Computed values

Calculations on intermetallic Pd₂Au₃Ag [C2/m, #12] with SevenNet-0 (machine-learned potential) yield a heat of formation of -0.1 eV atom⁻¹. Calculations on the (112̄0) surface of titanium tungsten nitride (TiWN) [P3m1, #156] (7.5-Å-thick slab) with PBEsol yield a D(E) averaged from about 0.2 eV below to about 0.2 eV above EF of 0.685 states/eV per atom.